According to HSEsol, tetragonal TiGeO4 [I-4m2] ((001) in-plane biaxial strain of -2.4%) has a computed band gap of 4.22 eV.
At the LDA level, tetragonal YTeCl [P4/nmm] shows a computed band gap of 0.51 eV.
According to LDA, monoclinic RbAgTl2BrCl3 [Pm] has a computed band gap of 2.24 eV.
Experiment gives SiO2 (phase not stated) a band gap of 9.0 eV (300 K). At the HSE06 level, monoclinic SiO2 [C2] shows a computed band gap of 7.54 eV.
At the r²SCAN level, monoclinic MgAgS2O6 [C2/m] shows a computed band gap of 0.00 eV.
At the HSE06 level, trigonal Zn2Hg4Se5Te [P3m1] shows a computed band gap of 0.00 eV.
At the WC level, BAsO4 [F-43m] (on the lattice of BNbO4) shows a computed band gap of 0.89 eV.
According to LDA+SOC, orthorhombic Ti3Mo [Imma] has a computed band gap of 0.00 eV.
At the revPBE0 level, tetragonal Li2MgCdSb2 [P-4m2] shows a computed band gap of 2.32 eV.
According to TPSS, ZrIn2Zn [I4/mmm] has a computed band gap of 0.00 eV.
At the GW (G₀W₀@HSE06) level, monoclinic MgZn2CdS2Se2 [Pm] shows a computed band gap of 3.10 eV.
According to SCAN, cubic MnFeNiGa [F-43m] (at 10 gigapascals) has a computed band gap of 0.00 eV.